Crystal	System	Method	Remark	Enthalpy at 298 K relative to the separated reactants [kJ/mol]
reactant complex (RC) for MoOF4 + C6H5OH → MoO(OC6H5)F3 + HF in the gas phase	singlet; second reactant: a molecular model of a phenolic hydroxyl; surface modeled: an oxidised carbon mask, or a resist	r2SCAN-D4//ωB97X-D3(BJ)	not checked against measurements	-56.3
pre-reaction complex of the gas-phase ligand exchange MoF5 + Al(CH3)2Cl → MoClF4 + Al(CH3)2F	doublet state	r2SCAN-D4//ωB97X-D3(BJ) (ωB97X-V for some structures)	not checked against measurements	-117.6
product complex that precedes separation into MoO(CH3)F3 and SiF(OSiH3)3 in the vapor-phase MoOF4 + Si(CH3)(OSiH3)3 reaction	singlet; second reactant: a molecular model of a methyl; surface modeled: a low-k organosilicate	PBE0-D3(BJ)//ωB97X-D3(BJ)	not checked against measurements	-54.6
AlH(CH3)2···SiF2 reactant complex on the gas-phase insertion pathway to AlH(SiF2CH3)(CH3)	singlet state	PBE0-D3(BJ)//ωB97X-D3(BJ)	not checked against measurements	-104.0